Computed values

## wurtzite gallium(III) nitride, complex formed by a Ca substitutional on Ga and a P substitutional on N, charge 0, spin 1/2, about C3v symmetry, nucleus: N with 4 Ga at 1.95 to 1.97 Å, 3.13 Å from the atom with the most spin, mean of 3 alike
HSE06 hybrid DFT results
principal ¹⁴N hyperfine value (smallest in size): 4.26 MHz
principal ¹⁴N hyperfine value (middle in size): 4.33 MHz
principal ¹⁴N hyperfine value (largest in size): 14.1 MHz
core-polarization part of the isotropic ¹⁴N hyperfine coupling: -3.21 MHz